Computed values

## orthorhombic NbRuTa14 (Cmmm, orthorhombic)
r²SCAN results
density of states at the Fermi level: 1.04 per eV per atom

## orthorhombic GaGe2Rh (Cmcm, orthorhombic)
r²SCAN results
density of states at the Fermi level: 0.20 per eV per atom

## cubic AgAuInSc (F-43m, cubic)
r²SCAN results
density of states at the Fermi level: 0.37 per eV per atom

## orthorhombic CaSi2Y (Cmcm, orthorhombic)
r²SCAN results
density of states at the Fermi level: 0.22 per eV per atom

## rhombohedral C3NNb6 (R3, rhombohedral)
r²SCAN results
density of states at the Fermi level: 0.56 per eV per atom

## Y2NiSn4 (Amm2)
r²SCAN results
density of states at the Fermi level: 0.37 per eV per atom

## hexagonal AuBaGaPt3 (P-6m2, hexagonal)
r²SCAN results
density of states at the Fermi level: 0.31 per eV per atom

## tetragonal FSi3Sr5 (I4/mcm, tetragonal)
r²SCAN results
density of states at the Fermi level: 0.43 per eV per atom